Calculated properties

When the reaction P-O + H2 → P-H + H-O of one molecule with one P-O bond in borophosphosilicate glass with three B and two P to 14 Si (modelled as Si28B6P4O75) (at one 1.57 Å bond picked for a low product, with the attacked P bonded to 4 O, and the leaving O to 1 P and 1 Si at an angle of 163° to the bond) is calculated with PBE0-D3(BJ) on r2SCAN+rVV10 geometries (remark: not checked against measurements; the glass is a bond-switching model), the energy of the molecule beside the bond before it reacts (relative to the free gas and the empty glass) is -0.11 eV.
When the reaction Si-Si + H2O → Si-OH + H-Si of one molecule with one Si-Si bond in silicon-rich hydrogenated amorphous silicon nitride (SiN:H) with 13% H (modelled as Si52N56H16) (at one 2.26 Å bond picked for a low transition state, with the attacked Si bonded to 3 N and 1 Si, and the leaving Si to 3 N and 1 Si at angles of 96°, 109° and 122° to the bond) is calculated with r2SCAN on r2SCAN+rVV10 geometries (remark: not checked against measurements; the glass is a bond-switching model), the energy of the molecule beside the bond before it reacts (relative to the free gas and the empty glass) is -0.39 eV.
When the reaction Si-C + HF → Si-F + H-C of one molecule with one Si-C bond in SiOCN (amorphous, 11 at% H, model formula Si40O40N18C10H14) (attack on one representative Si center with 2 O, 1 N and 1 C neighbors, breaking its 1.88 Å bond to C with 2 H and 2 Si neighbors at 106°, 106° and 129° to that bond) is calculated with PBE0-D3(BJ) on r2SCAN+rVV10 geometries (remark: not checked against measurements; the glass is a bond-switching model), the energy of the molecule beside the bond before it reacts (relative to the free gas and the empty glass) is -0.30 eV.
We ran PBE0-D3(BJ) on r2SCAN+rVV10 geometries on the reaction Si-C + CH3OH → Si-OCH3 + H-C of one molecule with one Si-C bond in hydrogenated amorphous silicon carbonitride (a-SiCN:H, 39 at.% H, Si36N22C28H54 cell) (for one 1.89 Å bond chosen to give a low-energy product, with 1 H, 1 N and 2 C around the Si under attack and 1 H plus 3 Si around the leaving C, at 90°, 110° and 146° to the bond) (remark: not checked against measurements; the glass is a bond-switching model) and found that its energy of the molecule beside the bond before it reacts (relative to the free gas and the empty glass) is -0.57 eV.